| Compound | Space group | System | Method | Remark | Result |
|---|---|---|---|---|---|
| an extra Cu atom in amorphous LaAlO3 | - | Fermi level at mid-gap | PBEsol on r2SCAN geometries | not checked against measurements; a learned potential made the glass | most stable charge state 1 e |
| gas-phase dissociative electron attachment e⁻ + Mo(PhEt)(CO)3 → Mo(PhEt)(CO)2⁻ + CO | - | PhEt: ethylbenzene | PBE0-D3(BJ)//ωB97X-D3(BJ) | not checked against measurements | thermodynamic energy threshold E<sub>thr</sub> at 0 K 1.18 eV |
| gas-phase reaction between MoOF<sub>4</sub> and SiH<sub>4</sub> yielding the addition product Mo(SiH<sub>3</sub>)(OH)F<sub>4</sub> | - | - | transition-state theory with Eckart tunneling on ωB97M-V//ωB97X-D3(BJ) | not checked against measurements; may be far slower at low pressure | log10 k<sub>HPL</sub> at 100 °C (k in cm³/molecule/s) -44.5; log10 k<sub>HPL</sub> at 200 °C (k in cm³/molecule/s) -37.9; log10 k<sub>HPL</sub> at 300 °C (k in cm³/molecule/s) -33.5; log10 k<sub>HPL</sub> at 400 °C (k in cm³/molecule/s) -30.4 |
| hydroxylated wurtzite ZnO(0001), with 5.6 bridging OH per nm² | - | RuO4 adsorbed, 1.08 nm² cell | r2SCAN+rVV10 | includes a rearrangement of the surface; the polar slab has an unscreened field | d<sub>min</sub>(O_molecule–Zn_surface) 2.06 Å; d<sub>min</sub>(Ru_molecule–O_surface) 2.14 Å; d<sub>min</sub>(O_molecule–H_surface) 2.05 Å; relative lengthening of the molecule's most elongated Ru-O bond upon adsorption 4 %; net Bader charge of the adsorbed molecule -0.36 e |
| hydroxylated hexagonal La2O3(0001), with 10.0 OH per nm² | - | O atom (in ClMoO2; bonded to Mo) of the adsorbed product of the step O-H* + MoO2Cl2 → O-MoO2Cl* + HCl, coverage 0.83 per nm² | r2SCAN ΔSCF on r2SCAN+rVV10 geometries | not checked against measurements; one of several forms of this termination; the surface is metastable, as it has a lower form; the product may have lower forms; a little less sure, as it converged slowly | O 1s core-electron binding energy shift (ΔCEBE) relative to O bound to Mo in an isolated MoO<sub>2</sub>Cl<sub>2</sub> molecule -3.88 eV; screening term in ΔE<sub>B</sub>(O 1s) relative to Mo-bound O in MoO<sub>2</sub>Cl<sub>2</sub>(g) -1.42 eV |
| Si monovacancy on C54 TiSi<sub>2</sub>(111) with Si termination | - | ideal cut, with a the shortest axis and c the longest | PBEsol + transition-state theory with r2SCAN vibrations | the same calculation in r2SCAN missed its lab check on pure metals' adatoms; another, rearranged cut of this plane is lower; the path runs obliquely to this direction | base-10 logarithm of the defect diffusion coefficient (cm²/s) parallel to [-110] at 300 °C -14.3; log10 of the mass-transfer surface diffusivity δ<sub>s</sub>·D<sub>s</sub> in cm^3/s along [-110] at 100 °C, stoichiometric composition -36.3; log10 of the mass-transfer surface diffusivity δ<sub>s</sub>·D<sub>s</sub> in cm^3/s along [-110] at 300 °C, stoichiometric composition -27.6; log10 of the mass-transfer surface diffusivity δ<sub>s</sub>·D<sub>s</sub> in cm^3/s along [-110] at 400 °C, stoichiometric composition -25.2 |
| polar dissociation of an isolated C<sub>2</sub>F<sub>5</sub>CN molecule to C<sub>2</sub>F<sub>5</sub>⁺ and CN⁻ by electron impact | - | parent molecule: pentafluoropropionitrile | CCSD(T)//ωB97X-D3(BJ) | not checked against measurements | thermodynamic energy threshold E<sub>thr</sub> at 0 K 10.13 eV |
| *MoCl<sub>5</sub> + *Al → *MoCl<sub>4</sub> + *AlCl on Mo(321) | - | - | rev-vdW-DF2 | the barrier may be far too high, as the path may not begin at the reactant's lowest pose | TS Mo···Cl distance (bond cleavage) 2.89 Å; Cl–Al distance in the transition state, forming bond 2.50 Å; imaginary frequency of the transition state (magnitude, rigid slab) 70 cm^-1; transition-state net Bader charge of the adsorbate -1.10 e; ZPE difference between transition state and initial state -0.01 eV |
| gaseous In(SiH3)⁻ | - | doublet, anion of: (silyl)indium | ωB97X-D3(BJ) | - | Hirshfeld partial charge on indium -0.48 e; total charge of the silyl moiety in the Hirshfeld scheme -0.52 e; unpaired spin population on indium from Hirshfeld analysis 0.85; Hirshfeld spin population on the SiH₃ ligand 0.15 |
| initially bare Cu(111), after adsorbing 9.1 S per nm² | - | removal of one surface atom as Cu(g), 0.66 nm² cell | RPBE//r2SCAN+rVV10 | not checked against measurements; a rebuilt layer, which a real surface needn't reach; an upper bound | lowest-energy removal cost among the sites examined, any ligands taken off the surface 2.96 eV |
| third transition state in the aqueous cleavage of the Si-O bond of Si(NH2)3-OSiH3 (a cluster model of silicon oxynitride) by HF with H3O⁺ | - | 3 further explicit waters, etchant at 1 mol/L, its parts already together, associative path; at this point: Si-O forms | B3LYP-D4/C-PCM | - | d(Si–O) for the bond to the leaving group 1.655 Å; imaginary frequency magnitude 101 cm^-1; interatomic distance r(Si-O) for the developing bond 2.539 Å; angle between the forming bond and the leaving-group bond 174 deg |
| Nb-doped β-Ga<sub>2</sub>O<sub>3</sub> (C2/m, 8.33% of Ga sites substituted, 3.2×10²¹ cm⁻³) | - | ordered neutral dopants, site CN = 6 (O neighbors), undoped-host lattice (r2SCAN), site sym. m, w/o SOC | HSE06 on r2SCAN geometries | not checked against measurements | conduction band velocity normalized to the undoped band's at the level one electron per dopant would reach (corrected for the dopant array's band folding) 0.86; conduction-band unfolding weight at the nominal Fermi energy for one electron per impurity 72 %; Nb contribution to the conduction band at the energy reached by filling it with one electron per dopant 14 %; replaced-atom character of the undoped conduction band at the energy corresponding to a filling of one electron per dopant 4.1 % |
| Ir_i in amorphous HfO<sub>2</sub> | - | charge state q = 0, lowest-energy site per supercell, averaged over supercells | PBEsol on r2SCAN geometries | not checked against measurements; a learned potential made the glass; the glass settled further in some cells | heat of solution relative to bulk Ir 3.71 eV; solution energy relative to an isolated Ir atom -4.67 eV |
| dried non-crystalline SiO<sub>2</sub> featuring exposed, strained Si sites and free OH groups at an areal density of 1.4 nm⁻² | - | tetrakis(ethylmethylamido)hafnium adsorbed, supercell area of 1.45 nm² | r2SCAN+rVV10 | not checked against measurements; one patch of a glass that a learned potential made; the slab has a lower form | adsorption energy of the intact molecule, negative when bound -3.73 eV |
| β-Ga2O3 | C2/m | In on Ga's site next to interstitial H, charge +1, at a 6-fold site of Ga, C1 symmetry, local vibrational mode: the 3rd highest of 3, a bend or wag of H across its bond to O | HSE06 at r2SCAN's lattice | may lie within the host's longitudinal optical band | harmonic vibrational frequency (80-site supercell, single k-point) 856 cm^-1 |
| gallium monophosphide | F-43m, No. 216 | Te substituting for P at the (110) antiphase boundary, after in-plane rigid-body translation from the ideal configuration, in the +1 charge state | PBEsol on rescaled r2SCAN geometries (VASP) | not checked against measurements; the reference site may not be converged | E<sub>seg</sub> at the site nearest the fault plane, negative for binding 0.275 eV; minimum segregation energy among sites near the fault, negative if attractive -0.012 eV |
| first transition state in the aqueous cleavage of the Si-O bond of Si(OH)F2-OH by acid hydrolysis with H3O⁺ | - | 3 further explicit waters, etchant at 1 mol/L, associative path; at this point: Si-O forms | ωB97M-V/SMD//B3LYP-D4 | - | Si–O(leaving group) Wiberg bond index 0.72; IAO charge on the central Si atom 2.04 e; charge of the departing O atom in the intrinsic atomic orbital basis -0.87 e; Wiberg bond order of the Si–O bond being formed 0.17 |
| elementary step CHOH* + * → HCO* + H* on CoSi<sub>2</sub>(111) with Si termination | - | - | rev-vdW-DF2 | this method missed its lab check | barrier height from the adsorbed reactant to the transition state 0.65 eV |
| gas-phase dissociation WEtCl5 → WCl5 + C2H5 | - | - | PBE0-D3(BJ)//ωB97X-D3(BJ) | not checked against measurements | BDE(0 K) 0.91 eV |
| free-standing (101) slab of polar orthorhombic (Pca21) ZrO<sub>2</sub> with 8 cation layers | - | polar along c, each face carrying 3 H<sub>2</sub>O per 37 Å² surface cell | LDA on r2SCAN+rVV10 geometries | not checked against measurements | total energy of the corresponding bulk phase relative to the bulk m-phase (P21/c) 40.1 meV per cation |
| bond scission in a free HC<sub>3</sub>N molecule to form NCC and CH | - | parent molecule: cyanoacetylene | r2SCAN-D4//ωB97X-D3(BJ) | not checked against measurements | BDE(0 K) 9.28 eV |
| gas-phase dissociative ionization e⁻ + Si(vinyl)Cl → Si(vinyl) + Cl⁺ + 2 e⁻ | - | - | CCSD(T)//ωB97X-D3(BJ) | not checked against measurements | thermodynamic energy threshold E<sub>thr</sub> at 0 K 17.40 eV |
| Ru_i in amorphous ZrO<sub>2</sub> | - | defect charge +2, ensemble average over cells | DFT-r2SCAN | a learned potential made the glass; an electronic state is unsure | Bader charge of Ru at the migration saddle point 0.99 e; saddle-point net spin moment for migration 0 μB; distance between Ru and the closest neighboring atom in the activated state of migration 1.91 Å; deformation energy of the glass at the diffusion transition state 4.22 eV |
| 7 at.% F-doped silica glass (SiOF) modeled as Si<sub>36</sub>F<sub>8</sub>O<sub>68</sub> | - | reaction Si-F + H2O → Si-OH + HF of one molecule with one Si-F bond, average of 3 typical bonds | rev-vdW-DF2 on r2SCAN+rVV10 geometries | barely checked against measurements; the glass is a bond-switching model; probably about 0.2 eV too low, to judge by coupled cluster on molecules | energy of the activated complex relative to the free gas and the bare glass 0.87 eV; activation energy E<sub>a</sub> from the lowest-energy pre-reaction state at the bond 1.09 eV |
| one Al atom on free-standing pristine graphene, at 2% biaxial tension | - | - | rev-vdW-DF2 on r2SCAN+rVV10 geometries | the same calculation in r2SCAN+rVV10 missed its lab check; may not be converged | E<sub>ads</sub> at the most favorable site, referenced to the isolated atom, positive for binding 1.30 eV; saddle-point energy for permeation relative to the free atom 7.11 eV |
| gas-phase reaction Mo(NtBu)2(NMe2)2 + NH3 → Mo(NtBu)2(NH2)(NMe2) + HNMe2 | - | - | transition-state theory on PBE0-D3(BJ) | not checked against measurements; the barrier from the reactants' complex may be much higher | log10 of the reaction frequency per molecule (s⁻¹) in 100 Pa of co-reactant at 200 °C -2.9; log10 of the reaction frequency per molecule (s⁻¹) in 100 Pa of co-reactant at 300 °C -2.0; log10 of the reaction frequency per molecule (s⁻¹) in 100 Pa of co-reactant at 400 °C -1.3 |
| ZrO<sub>2</sub> (polar orthorhombic Pca2₁) doped with Fe on 6.25% of the cation sublattice and charge-balanced by vacancies on 1.56% of O sites | - | stress-free, one Zr<sub>30</sub>Fe<sub>2</sub>O<sub>63</sub> SQS, homogeneous ferroelectric reversal, oxygen shifting across the cation planes via the Pbcm phase | r2SCAN+rVV10 | this method missed its lab check; real films switch at far lower fields | forward-switching intrinsic E<sub>c</sub>, from the steepest gradient of the energy–polarization path 13.0 MV/cm; intrinsic coercive field from max. dE/dP along the path, backward switching 12.3 MV/cm |
| bilayer-stepped 4H-SiC(000-1), otherwise H-saturated | - | reaction C2H2(g) → C2H2* (addition to dangling bonds; one C atom bonds to each site) at an atom of a step's edge and a top atom bonded to it (bare Si and bare C), surface supercell of 2.62 nm² | transition-state theory on rev-vdW-DF2//r2SCAN+rVV10 | r2SCAN+rVV10 missed its lab check on barriers | base-10 logarithm of the per-site rate (s⁻¹, per free site) of barrier crossing from the gas at 1 Torr and 1100 °C 3.2; base-10 logarithm of the per-site rate (s⁻¹, per free site) of barrier crossing from the gas at 1 Torr and 1350 °C 3.2; base-10 logarithm of the per-site rate (s⁻¹, per free site) of barrier crossing from the gas at 1 Torr and 1600 °C 3.2 |
| monoclinic HfO2 | P21/c | C on O's site next to interstitial H, charge +3, on the O site with 3 Hf at 2.04 to 2.14 Å, atom: O with 1 C at 1.46 Å and 3 Hf at 2.20 to 2.32 Å, 1.5 Å from the defect | r2SCAN ΔSCF | such values missed their lab check | oxygen 1s core-electron binding energy minus its value at the same site in the defect-free lattice 2.58 eV; O 1s BE shift referenced to the mean over O sites in the pristine host 2.82 eV; initial-state component of the oxygen 1s XPS chemical shift, referenced to the same crystallographic site in the defect-free host 2.36 eV; final-state term of the O 1s CLS (referenced to the equivalent site in the defect-free bulk) 0.22 eV |
| YAl<sub>3</sub>N<sub>4</sub> | Cm, No. 8 | B in an interstitial position, alloy with ordered site occupancies | DFT-HSE06 | a charge may not be stable; a lower state may be missing; the host's gap may be too narrow; this method missed its lab check | charge-state transition level (-2/-1) referenced to the VBM 3.67 eV; charge-state transition level (-2/-1) under the CBM 0.07 eV |
| CO adsorbed on the Al/Ir termination of IrAl(110) | - | - | rev-vdW-DF2 | - | d<sub>min</sub>(C–Ir), adsorbate C to surface Ir 1.86 Å; internal C-O bond length of the adsorbate 1.16 Å |
| a-In–Ga–Zn–O with cation ratio In:Ga:Zn = 5:1:3 | - | O atom (bonded to 2 In, 1 Ga and 1 Zn; 2.69 Å from the defect) at interstitial H (charge -1; as H on metal; nearest metals Zn at 1.7 Å, In at 2.0 Å, In at 3.0 Å, Zn at 3.1 Å and In at 3.5 Å) | LAK on r2SCAN geometries | such values missed their lab check; a learned potential made the glass; usually not the lowest form at this charge; the sign means little, as η is near 1 | ¹⁷O NMR quadrupolar coupling parameter C_Q 2.28 MHz |